r2SCAN predicts that SnGe$_6$C [P3m1, #156] (+3% uniaxial deformation along [0001], cell otherwise fixed) has a calculated band gap of 0.00 eV.
MS2 predicts that AuAg [R$\bar{3}$m, #166] has a formation energy of -0.05 eV per atom. As measured, Ag0.5Au0.5 (alloy, Fm-3m) has a formation enthalpy of -0.95 kcal/mol (solid solution).
PET-MAD-S 1.6 (machine-learned potential) predicts that ordered Sn$_{0.25}$Ge$_{0.75}$ [R3m, #160] (uniaxial strain ε = +1% along [0001]) has a volume of 26.3 Å³ per atom.
PET-MAD-S 1.6 (machine-learned potential) gives NiAs-type PdTe a formation energy of -0.36 eV per atom. Experiment gives it a formation enthalpy of -39 kJ/mol (298 K).
PBEsol gives Cu$_3$Se$_2$ [P4mm, #99] a formation energy of -0.11 eV per atom. In experiments on Cu3Se2 (P-421m), the formation enthalpy is -96.8 kJ/mol (298.15 K, mean of direct synthesis calorimetry and electrochemical cell results).
PET-MAD-S 1.6 (machine-learned potential) predicts that a freestanding sheet of SnZnTe$_2$ (biaxial strain ε$_∥$ = +3%) has an energy relative to the unstrained cell of 13.52 meV/atom and a mean in-plane stress, positive in tension of 1.713 N/m.
PBEsol predicts that Na$_6$MnO$_4$ [P6$_3$mc, #186] has a largest spin moment on one atom of 3.584 μB.
rev-vdW-DF2 predicts that Sn$_8$C$_7$Ge [P3m1, #156] (under biaxial strain of +1.6% in the (0001) plane, other dimensions fixed) has a calculated band gap of 0.00 eV.
PBE+D3(BJ) gives ordered HfS$_{1.5}$Se$_{0.5}$ [P3m1, #156] (under biaxial strain of -3% in the (0001) plane) a strain normal to the (0001) plane of 1.081 %.
PBEsol gives PbSiGe$_2$ [P3m1, #156] (+1.2% [11$\bar{2}$0]/[1$\bar{1}$00] shear strain) a calculated band gap of 0.00 eV.
PBE gives a freestanding sheet of ordered HfTe$_{1.5}$S$_{1.5}$ (biaxial strain ε$_∥$ = +2%) a work function of 4.83 eV.
GW (G0W0@PBE) predicts that BeS [Fm$\bar{3}$m, #225] has a calculated smallest direct gap of 5.199 eV.